Simulation summary

According to r2SCAN meta-GGA, tetragonal AsPPd₂Sr in I4mm, No. 107 has a density of states within about 0.2 eV of the Fermi level of 0.376 states/eV per atom.
At the PET-OMat-S (machine-learned potential) level, MgCdSSe in R3m (remark: without LO-TO splitting) shows a top optical phonon of 323 cm-1.